Computed values

Im-3m Mo(110) on P63mc KSnAs(10-10) by r2SCAN+rVV10 (remark: this method failed a lab check: work of separation) -> work of separation W_sep 2.12 J m-2
Fd-3m C(100) on I-4 Cu2ZnSnS4(001) by r2SCAN+rVV10 -> shortest nearest-neighbor distance across the interface 1.78 Å